Simulation summary

| Crystal | Space group | System | experimental value | Method | Result |
|---|---|---|---|---|---|
| A15 niobium-germanium | - | - | a = 5.142 Å (A15, CVD, unirradiated, order parameter 0.86), density = 8.47 g/cm³ (β-W type, X-ray density) | PBEsol | lattice constant a 5.103 Å; density 8.782 g/cm³; mean distance to the nearest neighbour 2.627 Å |
| Hf1 Se4 Ti1 | P-4m2 | - | - | PBE | volume 23 Å³/atom |
| cubic PbZrO3 | Pm-3m | - | C11 = 212 GPa (cubic perovskite, single crystal, paraelectric phase, 151 K above Tc, slightly clamped, Brillouin light scattering), C44 = 71.3 GPa (cubic perovskite, single crystal, paraelectric phase, about 151 K above the antiferroelectric transition, Brillouin light scattering) | CHGNet 0.3.0 (machine-learned potential) | shear modulus (Hill average) 41.22 GPa; Young's modulus (Hill average) 114.6 GPa; elastic constant C11 267.6 GPa; elastic constant C12 127.4 GPa; elastic constant C44 28.46 GPa; Poisson's ratio (Hill average) 0.390 |
| Hf1 O8 Zr3 | P-4m2 | -1.5% (001) biaxial strain | - | AM05 | theoretical band gap 4.1 eV |